DFT results

PdVF6 [P-1]; r2SCAN+U; ⟨μ_spin(Pd)⟩ including induced moments 2 Bohr magnetons; ⟨μ_spin(V)⟩ including induced moments 1 Bohr magnetons
Cd3SeS2 [Fdd2]; r2SCAN+rVV10; incompressibility 60 GPa